First-principles data

DFT-PBE gives rhombohedral ZnAl [R-3m] a density of states within about 0.2 eV of the Fermi level of 0.313 states/eV per atom and a mean Fermi velocity of 14.45 10⁵ m/s.
DFT-PBE gives orthorhombic VAu2Cu [Fmmm] a formation energy of 0.1 eV/atom.
DFT-r2SCAN predicts that rhombohedral ordered Al0.25In0.75P0.25Sb0.75 [R3m] has a volume of 31 Å³/atom.
LAK gives ZnHf2O5 [Cmcm] (remark: doubtful: it includes the strain energy of another functional's geometry) a formation energy of -3.3 eV/atom.
MACE-MPA-0 (machine-learned potential) predicts that hexagonal MoN [P6_3mc] (remark: without LO-TO splitting) has a highest zone-center phonon frequency of 564 cm-1.
DFT-PBEsol gives cubic Ba2TiSnO6 [Fm-3m] a volume of 13 Å³/atom.
DFT-PBEsol predicts that WZ AlAs has a static dielectric constant of 12. Measurements on AlAs (zincblende, F-43m) find a static permittivity of 10.1 (298 K).
DFT-PBE predicts that monoclinic TaNb3VN5 [Cm] has a density of states within about 0.2 eV of the Fermi level of 0.130 states/eV per atom.
rev-vdW-DF2 gives trigonal ordered ReS1.5Se0.5 [P3m1] a net magnetic moment of 0.0 μB/atom.
PET-OMAD-S+D3(BJ) (machine-learned potential) gives rhombohedral NaLiTaVO6 [R3] (-2.4% (11-20) biaxial strain) a volume of 10 Å³/atom.
EAM (force field) gives TiW [Cmmm] (-3% biaxial strain in the (001) plane) (remark: without LO-TO splitting) a highest zone-center phonon frequency of 288 cm-1.
SevenNet-l3i5 (machine-learned potential) predicts that trigonal B2NSb [P3m1] (remark: doubtful: it relaxed to a cell whose proportions differ from the given one's by over 8%) has a volume of 12 Å³/atom.